DFT results

| Formula | Space group | Theory | Remark | Result |
|---|---|---|---|---|
| orthorhombic SnAl5 | Cmmm | PBEsol | without LO-TO splitting | maximum zone-center phonon frequency (no LO-TO splitting) 289 cm-1 |
| tetragonal Pd3Au4 | I4/mmm | EAM (force field) | - | polycrystalline shear modulus in the Voigt-Reuss-Hill approximation 35.71 GPa; Hill Young's modulus E_H 100.4 GPa; c11 234.0 GPa; c12 130.6 GPa; c13 164.9 GPa; c33 203.6 GPa |